Calculated properties

We ran HISS on a vacant O site with S introduced at the defect near the boundary between HfO2 and (001)-oriented Si (0.3 Å into the amorphous HfO2 from interface 1, the upper (001) face of silicon against HfO2) (remark: one site in one model; the defect moves or rebonds away from this site; a nearby site is lower; not checked against measurements) and found that its energy required to remove the S atom to a free neutral atom at fixed defect charge 0 is 4.59 eV and its binding energy Eb with respect to a free S atom (EF at the Si CBM, Eb > 0 if bound) is 4.59 eV.